Simulation summary

The ligand transfer F* + In(CH3)3 → CH3* + InF(CH3)2, which hands CH3 to a top Zr atom (originally bonded to 6 F) on β-ZrF₄(1̄11) surface (in-plane supercell area: 1.80 nm2) was studied in RPBE//r²SCAN+rVV10 (remark: not checked against measurements; a ligand has nearly transferred in the adsorbed state), where its adsorption energy before reaction (negative if bound) equals 0.56 eV.